GaAlO3 [Cm] by DFT-PBE -> conduction-band effective mass 0.32 m₀
α-BeCl2 [Ibam], +2.4% biaxial strain in the (001) plane by PBEsol+D3 -> conduction-band effective mass 0.37 m₀
GaAl2As3 [Imm2], -3.6% uniaxial strain along [100] by DFT (LDA) -> conduction-band effective mass 0.32 m₀
TiHf2O6 [C222] by optB88-vdW -> conduction-band effective mass 1.43 m₀
orthorhombic dicalcium silicide [Pnma], -3% uniaxial strain along [010] by LDA (VWN) -> conduction-band effective mass 0.15 m₀
Al2PBr, 2D sheet by DFT-PBEsol -> conduction-band effective mass 0.28 m₀
CO2 [P6222] by DFT-PBEsol -> conduction-band effective mass 1.18 m₀
Ga5AlP6 [P31m] by DFT (LDA) (remark: doubtful) -> conduction-band effective mass 0.28 m₀
anti-K2NiF4-type Ca4P2O by rev-vdW-DF2 -> conduction-band effective mass 0.27 m₀
AlGa3N4 [P3m1] by DFT-r2SCAN -> conduction-band effective mass 0.22 m₀
In2TeSe, sheet, +2% biaxial strain in its plane by DFT-r2SCAN -> conduction-band effective mass 0.44 m₀
ordered Ba0.5Sr0.5TiO3 [P4/mmm], -2.4% biaxial strain in the (100) plane by revPBE -> conduction-band effective mass 0.59 m₀